At the r2SCAN + a Boltzmann size-effect model level, Pd3Be (Cmcm) (single-crystalline, (101) top surface, in-plane current with I ⟂ [10-1], specularity parameter p = 0 at all surfaces) (remark: not checked against measurements; its bulk resistivity comes from a calculation that missed its lab check) shows a thin-film resistivity at 295 K and 5 nm thickness of 19.5 μΩ-cm, a thin-film resistivity at 295 K and 10 nm thickness of 12.5 μΩ-cm and a thin-film resistivity at 295 K and 20 nm thickness of 8.93 μΩ-cm.